DFT results

Y8C3N (space group R-3m, no. 166), neutral point defect V_Y (next to 2 C and 1 N), pure-element reservoirs, 24-atom supercell
functional: optB86b-vdW
remark: doubtful: it includes the strain energy of another functional's geometry
defect formation enthalpy ΔHf: 3.41 eV

Y5PdAl4 (space group P4/mmm, no. 123), neutral point defect Y_Al (8-fold site), pure-element reservoirs, 40-atom supercell
functional: PBEsol
defect formation enthalpy ΔHf: 1.65 eV

ordered FeGa0.5Al0.5 (space group Fm-3m, no. 225), neutral point defect V_Al, pure-element reservoirs, 32-atom supercell
functional: PET-OMat-S (machine-learned potential)
defect formation enthalpy ΔHf: 1.94 eV

V2CoGa (space group P4/mmm, no. 123), neutral point defect Co_Ga, pure-element reservoirs, 32-atom supercell
functional: SOGGA11
defect formation enthalpy ΔHf: 0.21 eV

BaMoO3 (space group R-3m, no. 166), neutral point defect V_O (site 2 of 2), pure-element reservoirs, 30-atom supercell
functional: r2SCAN
remark: doubtful
defect formation enthalpy ΔHf: 4.47 eV

Al7P3As4 (space group R3m), neutral P vacancy (site 1 of 3), 56-atom cell, from the pure elements
functional: PET-OMat-S (machine-learned potential)
defect formation enthalpy ΔHf: 3.84 eV

BaMg2P2 (space group I4/mmm, no. 139), neutral point defect V_Ba, pure-element reservoirs, 45-atom supercell
functional: r2SCAN
defect formation enthalpy ΔHf: 5.07 eV

BaCaCuAl (space group R3m, no. 160), neutral point defect V_Al, pure-element reservoirs, 28-atom supercell
functional: HSE06
remark: doubtful: it includes the strain energy of another functional's geometry
defect formation enthalpy ΔHf: 0.91 eV

KTeOF3 (space group P2_1, no. 4), neutral point defect V_F (site 1 of 3), pure-element reservoirs, 24-atom supercell
functional: r2SCAN
defect formation enthalpy ΔHf: 4.39 eV

YPd5Te (space group P4/mmm, no. 123), neutral point defect Y_i, pure-element reservoirs, 28-atom supercell
functional: SevenNet-l3i5 (machine-learned potential)
defect formation enthalpy ΔHf: -1.04 eV

K2NbSnO6 (space group Fm-3m), neutral Sn vacancy, 40-atom cell, from the pure elements
functional: PBEsol
defect formation enthalpy ΔHf: 8.78 eV

RuPdGa2 (space group Fm-3m, no. 225), neutral point defect Pd_Ga, pure-element reservoirs, 32-atom supercell
functional: r²SCAN+SOC
defect formation enthalpy ΔHf: 0.43 eV

TaW4N5 (space group P-6m2), neutral Ta vacancy, 40-atom cell, from the pure elements
functional: r2SCAN
defect formation enthalpy ΔHf: 0.35 eV

Hf4RhAu (space group P4/mmm), neutral Hf-on-Rh antisite, 24-atom cell, from the pure elements
functional: r2SCAN
defect formation enthalpy ΔHf: 3.85 eV

SrPb3Ti4O12 (space group Amm2), neutral Pb vacancy (site 1 of 3), 40-atom cell, from the pure elements
functional: HSE06
remark: doubtful: it relaxed to a cell whose proportions differ from the given one's by over 8%
defect formation enthalpy ΔHf: 4.14 eV

Sn7Ge4Si (space group P3m1, no. 156), neutral point defect V_Ge (site 2 of 4), pure-element reservoirs, 36-atom supercell
functional: MACE-MPA-0 (machine-learned potential)
defect formation enthalpy ΔHf: 1.05 eV

MgInGaTe4 (space group I-4, no. 82), neutral point defect In_Ga, pure-element reservoirs, 35-atom supercell
functional: r2SCAN
defect formation enthalpy ΔHf: -0.11 eV

Rh2Te (space group P31m, no. 157), neutral point defect V_Te (site 1 of 2), in the rhodium-rich limit, using a cell of 27 atoms
functional: PBEsol
defect formation enthalpy ΔHf: 2.80 eV

TiNb2As (space group P1, no. 1), neutral point defect Nb_As, pure-element reservoirs, 32-atom supercell
functional: PET-OMat-S (machine-learned potential)
defect formation enthalpy ΔHf: 3.62 eV

LaAuS2 (space group Pbcm), neutral La vacancy, 32-atom cell, from the pure elements
functional: HSE06
remark: doubtful: it includes the strain energy of another functional's geometry
defect formation enthalpy ΔHf: 9.10 eV

V3Mo5N8 (space group P-3m1, no. 164), neutral vanadium-on-Mo antisite defect (site 2 of 3), pure-element reservoirs, 32-atom supercell
functional: PET-OMat-S (machine-learned potential)
defect formation enthalpy ΔHf: -1.21 eV

Ca2PtPd3Ga4 (space group P-4m2, no. 115), neutral point defect Ga_Pd (4-fold site), pure-element reservoirs, 30-atom supercell
functional: PET-MAD-S 1.6 (machine-learned potential)
remark: doubtful: it relaxed to a cell whose proportions differ from the given one's by over 8%
defect formation enthalpy ΔHf: 0.91 eV

ordered LiIn0.5Al0.5Se2 (space group I-42m, no. 121), neutral point defect V_In, pure-element reservoirs, 40-atom supercell
functional: PBEsol+D3
remark: doubtful: it includes the strain energy of another functional's geometry
defect formation enthalpy ΔHf: 4.71 eV

CaPtPdGa2 (space group P4/nmm, no. 129), neutral point defect V_Ga (5-fold site), pure-element reservoirs, 30-atom supercell
functional: PET-OMat-S (machine-learned potential)
remark: doubtful: it relaxed to a cell whose proportions differ from the given one's by over 8%
defect formation enthalpy ΔHf: 1.70 eV